Simulation summary

We ran LAK on r2SCAN geometries on an O atom (bonded to 2 In and 1 Ga at 1.88 to 2.12 Å) in amorphous InGaZnO4 of low density (4.75 g/cm³) (defect-free, quenched sample 4) (remark: such values missed their lab check; a learned potential made the glass) and found that its ¹⁷O NMR quadrupolar coupling parameter C_Q is 4.60 MHz.
We ran LAK on r2SCAN geometries on an O atom (bonded to 3 In and 1 Zn; 2.63 Å from the defect) at an O vacancy holding one H (charge +1; as H on metal; the missing O was bonded to 4 In; nearest metals In at 2.1 Å, In at 2.2 Å, In at 2.2 Å, In at 2.4 Å and Zn at 3.5 Å) in amorphous In-Zn-O with In:Zn = 1:1 (remark: such values missed their lab check; a learned potential made the glass; the sign means little, as η is near 1) and found that its ¹⁷O NMR quadrupolar coupling parameter C_Q is 2.49 MHz.
When an O atom (bonded to 2 In and 2 Zn; 1.69 Å from the defect) at interstitial H (charge -1; as a hydroxyl; nearest metals In at 2.3 Å, Zn at 2.4 Å, In at 2.5 Å, Zn at 2.5 Å and In at 2.7 Å) in amorphous indium gallium zinc oxide with an atomic ratio of In:Ga:Zn = 4:1:1 is calculated with HSE06 on r2SCAN geometries (remark: such values missed their lab check; a learned potential made the glass; it may ionize in a larger cell; metals trap two of the electrons, and in HSE06 such forms are almost never as stable as charge +1), the ¹⁷O NMR quadrupolar coupling parameter C_Q is -2.15 MHz.
We ran r²SCAN on an O atom (bonded to 1 In and 2 Zn; 3.97 Å from the defect) at interstitial H (charge +1; as a hydroxyl; nearest metals Zn at 2.4 Å, Zn at 2.6 Å, Zn at 2.9 Å, In at 2.9 Å and In at 3.4 Å) in amorphous indium gallium zinc oxide with an atomic ratio of In:Ga:Zn = 1:1:2 (remark: such values missed their lab check; a learned potential made the glass) and found that its ¹⁷O NMR quadrupolar coupling parameter C_Q is 4.98 MHz and its quadrupolar asymmetry parameter η_Q is 0.60.
We ran r²SCAN on an O atom (bonded to 1 In, 1 Ga and 2 Zn; 2.77 Å from the defect) at interstitial H (charge -1; as H on metal; nearest metals Ga at 1.7 Å, Zn at 1.7 Å, Ga at 2.5 Å, Zn at 2.7 Å and Ga at 3.0 Å) in amorphous indium gallium zinc oxide with an atomic ratio of In:Ga:Zn = 1:2:1 (remark: such values missed their lab check; a learned potential made the glass; usually not the lowest form at this charge; includes a lasting rearrangement of the glass) and found that its ¹⁷O NMR quadrupolar coupling parameter C_Q is -2.45 MHz and its quadrupolar asymmetry parameter η_Q is 0.76.
We ran HSE06 on r2SCAN geometries on an O atom (bonded to 2 In and 1 Zn; to 3 In and 1 Zn without the defect; 2.69 Å from the defect) at an O vacancy (charge +2; the missing O was bonded to 1 In, 1 Ga and 2 Zn; nearest metals Ga at 1.9 Å, In at 2.4 Å, Zn at 2.4 Å, Zn at 2.9 Å and Zn at 3.0 Å) in amorphous indium gallium zinc oxide with an atomic ratio of In:Ga:Zn = 3:1:2 (remark: such values missed their lab check; a learned potential made the glass; includes a lasting rearrangement of the glass) and found that its ¹⁷O NMR quadrupolar coupling parameter C_Q is -4.32 MHz.
We ran HSE06 on r2SCAN geometries on an O atom (bonded to 1 In, 1 Ga and 1 Zn; 3.03 Å from the defect) at interstitial H (charge -1; as H on metal; nearest metals In at 1.7 Å, In at 2.0 Å, Ga at 2.6 Å, Ga at 2.7 Å and Ga at 3.5 Å) in amorphous indium gallium zinc oxide with an atomic ratio of In:Ga:Zn = 3:2:1 (remark: such values missed their lab check; a learned potential made the glass; usually not the lowest form at this charge) and found that its ¹⁷O NMR quadrupolar coupling parameter C_Q is -3.89 MHz.
When an O atom (bonded to 3 Ga at 1.85 to 2.13 Å) in amorphous form of Ga2O3 (defect-free quenched configuration #3) is calculated with HSE06 on r2SCAN geometries (remark: such values missed their lab check; a learned potential made the glass; the sign means little, as η is near 1), the ¹⁷O NMR quadrupolar coupling parameter C_Q is 3.45 MHz.
We ran LAK on r2SCAN geometries on an O atom (bonded to 2 Ga and 1 Zn; 3.49 Å from the defect) at interstitial H (charge -1; as a hydroxyl; nearest metals Zn at 2.3 Å, Ga at 2.3 Å, Ga at 2.5 Å, Ga at 3.2 Å and Zn at 3.3 Å) in amorphous Ga-Zn-O with Ga:Zn = 1:1 (remark: such values missed their lab check; a learned potential made the glass; it may ionize in a larger cell; metals trap two of the electrons, and in HSE06 such forms are almost never as stable as charge +1; includes a lasting rearrangement of the glass) and found that its ¹⁷O NMR quadrupolar coupling parameter C_Q is 4.58 MHz.
When an O atom (bonded to 3 In and 1 Zn; 3.59 Å from the defect) at an O vacancy holding one H (charge -1; as H on metal; the missing O was bonded to 1 In and 3 Zn; nearest metals Zn at 2.0 Å, Zn at 2.1 Å, Zn at 2.4 Å, In at 2.5 Å and Zn at 3.1 Å) in amorphous In-Zn-O with In:Zn = 1:3 is calculated with HSE06 on r2SCAN geometries (remark: such values missed their lab check; a learned potential made the glass; it may ionize in a larger cell; metals trap two of the electrons, and in HSE06 such forms are almost never as stable as charge +1; includes a lasting rearrangement of the glass), the ¹⁷O NMR quadrupolar coupling parameter C_Q is 3.05 MHz.
We ran r²SCAN on an O atom (bonded to 1 In and 2 Ga; 2.40 Å from the defect) at an O vacancy (charge 0; the missing O was bonded to 1 In and 2 Ga; nearest metals Ga at 1.5 Å, Ga at 1.5 Å, In at 2.3 Å, Ga at 2.7 Å and Ga at 3.5 Å) in amorphous indium gallium zinc oxide with an atomic ratio of In:Ga:Zn = 2:3:1 (remark: such values missed their lab check; a learned potential made the glass) and found that its ¹⁷O NMR quadrupolar coupling parameter C_Q is 5.68 MHz and its quadrupolar asymmetry parameter η_Q is 0.34.
When an O atom (bonded to 2 Ga and 2 Zn; 2.95 Å from the defect) at an O vacancy holding one H (charge -1; as H on metal; the missing O was bonded to 2 Ga and 2 Zn; nearest metals Ga at 1.8 Å, Zn at 2.6 Å, Zn at 2.8 Å, Zn at 3.3 Å and Zn at 3.4 Å) in amorphous Ga-Zn-O with Ga:Zn = 1:2 is calculated with HSE06 on r2SCAN geometries (remark: such values missed their lab check; a learned potential made the glass; metals trap two of the electrons, and in HSE06 such forms are almost never as stable as charge +1; includes a lasting rearrangement of the glass), the ¹⁷O NMR quadrupolar coupling parameter C_Q is -3.05 MHz.
We ran r2SCAN with semicore states on an O atom (bonded to 3 In at 2.07 to 2.09 Å) in amorphous form of In2O3 (defect-free quenched configuration #2) (remark: such values missed their lab check; a learned potential made the glass) and found that its ¹⁷O NMR quadrupolar coupling parameter C_Q is 3.95 MHz.
We ran HSE06 on r2SCAN geometries on an O atom (bonded to 2 Ga and 1 Zn; 2.73 Å from the defect) at an O vacancy holding two H (charge 0; as two H on metals; the missing O was bonded to 3 Ga; nearest metals Ga at 1.9 Å, Ga at 2.0 Å, Ga at 2.4 Å, Ga at 3.3 Å and Ga at 3.4 Å) in amorphous Ga-Zn-O with Ga:Zn = 2:1 (remark: such values missed their lab check; a learned potential made the glass; the sign means little, as η is near 1) and found that its ¹⁷O NMR quadrupolar coupling parameter C_Q is -3.59 MHz.
We ran r²SCAN on an O atom (bonded to 2 In and 1 Zn; 3.99 Å from the defect) at an O vacancy (charge +2; the missing O was bonded to 1 In and 3 Zn; nearest metals In at 2.0 Å, Zn at 2.4 Å, Zn at 2.4 Å, Zn at 2.5 Å and Zn at 3.1 Å) in amorphous indium gallium zinc oxide with an atomic ratio of In:Ga:Zn = 1:1:4 (remark: such values missed their lab check; a learned potential made the glass) and found that its ¹⁷O NMR quadrupolar coupling parameter C_Q is 4.57 MHz and its quadrupolar asymmetry parameter η_Q is 0.39.
We ran HSE06 on r2SCAN geometries on an O atom (bonded to 2 In and 1 Ga; 3.11 Å from the defect) at an O vacancy holding one H (charge +1; as H on metal; the missing O was bonded to 4 In; nearest metals In at 2.2 Å, In at 2.3 Å, In at 2.4 Å, In at 2.5 Å and In at 3.7 Å) in amorphous In-Ga-O with In:Ga = 1:1 (remark: such values missed their lab check; a learned potential made the glass) and found that its ¹⁷O NMR quadrupolar coupling parameter C_Q is 6.27 MHz.
We ran r²SCAN on an O atom (bonded to 1 In, 2 Ga and 1 Zn; 3.06 Å from the defect) at an O vacancy holding one H (charge +1; as H on metal; the missing O was bonded to 2 Ga and 1 Zn; nearest metals Ga at 1.9 Å, Zn at 1.9 Å, Ga at 2.4 Å, Ga at 2.4 Å and Ga at 3.4 Å) in amorphous indium gallium zinc oxide with an atomic ratio of In:Ga:Zn = 2:1:1 (remark: such values missed their lab check; a learned potential made the glass) and found that its ¹⁷O NMR quadrupolar coupling parameter C_Q is -1.55 MHz and its quadrupolar asymmetry parameter η_Q is 0.27.
We ran LAK on r2SCAN geometries on an O atom (bonded to 1 Ga and 2 Zn; 3.18 Å from the defect) at an O vacancy holding one H (charge -1; as H on metal; the missing O was bonded to 3 Ga; nearest metals Ga at 1.4 Å, In at 2.1 Å, Zn at 2.4 Å, Ga at 3.3 Å and Ga at 3.4 Å) in amorphous In-Ga-Zn oxide (In:Ga:Zn = 1:3:2) (remark: such values missed their lab check; a learned potential made the glass; metals trap two of the electrons, and in HSE06 such forms are almost never as stable as charge +1) and found that its ¹⁷O NMR quadrupolar coupling parameter C_Q is 5.44 MHz.
When an O atom (bonded to 2 In and 2 Zn; 2.74 Å from the defect) at interstitial H (charge -1; as H on metal; nearest metals In at 1.9 Å, In at 2.0 Å, In at 2.2 Å, Zn at 2.9 Å and In at 3.5 Å) in amorphous indium gallium zinc oxide with an atomic ratio of In:Ga:Zn = 5:1:6 is calculated with r²SCAN (remark: such values missed their lab check; a learned potential made the glass; usually not the lowest form at this charge; includes a lasting rearrangement of the glass), the ¹⁷O NMR quadrupolar coupling parameter C_Q is 1.39 MHz and the quadrupolar asymmetry parameter η_Q is 0.43.
We ran r²SCAN on an O atom (neighbours Zn at 1.94 Å (which has 4 O), In at 2.05 Å (5 O), In at 2.12 Å (6 O); 3.88 Å from the defect) at an O vacancy holding one H (charge -1; as H on metal; the missing O was bonded to 4 In; nearest metals In at 2.2 Å, In at 2.2 Å, In at 2.2 Å, In at 2.3 Å and In at 3.6 Å) in amorphous indium gallium zinc oxide with an atomic ratio of In:Ga:Zn = 10:1:1 (remark: such values missed their lab check; a learned potential made the glass; it may ionize in a larger cell; metals trap two of the electrons, and in HSE06 such forms are almost never as stable as charge +1; the sign means little, as η is near 1) and found that its ¹⁷O NMR quadrupolar coupling parameter C_Q is -2.23 MHz and its quadrupolar asymmetry parameter η_Q is 0.92.
We ran r2SCAN with semicore states on an O atom (bonded to 2 In and 1 Ga at 1.81 to 2.07 Å) in amorphous In-Ga-O with In:Ga = 3:1 (defect-free quenched configuration #3) (remark: such values missed their lab check; a learned potential made the glass) and found that its ¹⁷O NMR quadrupolar coupling parameter C_Q is 6.28 MHz.
When an O atom (bonded to 2 In and 2 Zn; 3.96 Å from the defect) at an O vacancy (charge +2; the missing O was bonded to 3 In and 1 Zn; nearest metals Zn at 2.1 Å, In at 2.5 Å, In at 2.8 Å, In at 2.9 Å and Zn at 3.2 Å) in amorphous indium gallium zinc oxide with an atomic ratio of In:Ga:Zn = 5:1:3 is calculated with HSE06 on r2SCAN geometries (remark: such values missed their lab check; a learned potential made the glass; includes a lasting rearrangement of the glass), the ¹⁷O NMR quadrupolar coupling parameter C_Q is 1.41 MHz.
We ran HSE06 on r2SCAN geometries on an O atom (bonded to 1 In and 2 Ga; 3.32 Å from the defect) at interstitial H (charge +1; as a hydroxyl; nearest metals Ga at 2.3 Å, Zn at 2.5 Å, In at 2.6 Å, In at 2.9 Å and Ga at 2.9 Å) in amorphous indium gallium zinc oxide with an atomic ratio of In:Ga:Zn = 1:3:6 (remark: such values missed their lab check; a learned potential made the glass) and found that its ¹⁷O NMR quadrupolar coupling parameter C_Q is 5.40 MHz.
When an O atom (bonded to 3 Zn; 3.86 Å from the defect) at interstitial H (charge +1; as a hydroxyl; nearest metals Zn at 2.6 Å, Zn at 2.7 Å, Zn at 2.8 Å, Zn at 3.0 Å and Zn at 3.0 Å) in amorphous Ga-Zn-O with Ga:Zn = 1:5 is calculated with LAK on r2SCAN geometries (remark: such values missed their lab check; a learned potential made the glass; includes a lasting rearrangement of the glass), the ¹⁷O NMR quadrupolar coupling parameter C_Q is 4.55 MHz.
When an O atom (bonded to 3 In and 1 Ga; 3.39 Å from the defect) at an O vacancy holding two H (charge 0; as two H on metals; the missing O was bonded to 4 In; nearest metals In at 2.1 Å, In at 2.2 Å, In at 2.6 Å, In at 2.6 Å and In at 3.5 Å) in amorphous In-Ga oxide (In:Ga = 2:1) is calculated with LAK on r2SCAN geometries (remark: such values missed their lab check; a learned potential made the glass), the ¹⁷O NMR quadrupolar coupling parameter C_Q is 2.72 MHz.
We ran LAK on r2SCAN geometries on an O atom (bonded to 2 In, 1 Ga and 1 Zn; 3.44 Å from the defect) at an O vacancy (charge +2; the missing O was bonded to 1 In and 3 Zn; nearest metals Zn at 2.2 Å, Zn at 2.6 Å, In at 2.7 Å, Zn at 2.7 Å and Zn at 3.3 Å) in amorphous indium gallium zinc oxide with an atomic ratio of In:Ga:Zn = 3:1:1 (remark: such values missed their lab check; a learned potential made the glass) and found that its ¹⁷O NMR quadrupolar coupling parameter C_Q is 2.51 MHz.
We ran LAK on r2SCAN geometries on an O atom (bonded to 3 In; 2.83 Å from the defect) at an O vacancy (charge 0; the missing O was bonded to 4 In; nearest metals In at 2.2 Å, In at 2.2 Å, In at 2.4 Å, In at 2.4 Å and In at 3.1 Å) in amorphous In-Ga-Zn oxide (In:Ga:Zn = 4:2:3) (remark: such values missed their lab check; a learned potential made the glass) and found that its ¹⁷O NMR quadrupolar coupling parameter C_Q is 4.56 MHz.
We ran LAK on r2SCAN geometries on an O atom (bonded to 3 In and 1 Zn; 3.02 Å from the defect) at interstitial H (charge +1; as a hydroxyl; nearest metals Zn at 2.4 Å, Zn at 2.5 Å, In at 2.6 Å, In at 2.7 Å and In at 2.9 Å) in amorphous In-Zn oxide (In:Zn = 2:1) (remark: such values missed their lab check; a learned potential made the glass) and found that its ¹⁷O NMR quadrupolar coupling parameter C_Q is -2.70 MHz.